Simulation summary

r2SCAN+rVV10 gives Cd₂Al₂Se₅ [P2₁, no. 4] an average net Bader charge per Cd atom of 0.82 e, an average net Bader charge per Al atom of 2.22 e and an average net Bader charge per Se atom of -1.22 e.

r²SCAN predicts that CrRuIr₄ [C2/m, no. 12] has an average net Bader charge per Cr atom of 1.08 e, an average net Bader charge per Ru atom of 0.20 e and an average net Bader charge per Ir atom of -0.32 e.